Calculated properties

lithium oxide [Fm-3m, cubic], +1.5% uniaxial strain along [001] | HSE06 | calculated min. direct gap 7.074 eV | strain energy 1.192 meV/atom | tension-positive uniaxial stress 3.201 GPa
VRuCo<sub>2</sub> [P4/mmm, tetragonal] | HISS | density of states N(E) averaged over approximately E<sub>F</sub> ± 0.2 eV 0.529 states/eV per atom | mean carrier speed at the Fermi energy 5.160 10⁵ m/s | Voigt–Reuss–Hill shear modulus 169.0 GPa | VRH Young's modulus 429.1 GPa | c<sub>11</sub> 444.5 GPa | c<sub>12</sub> 289.1 GPa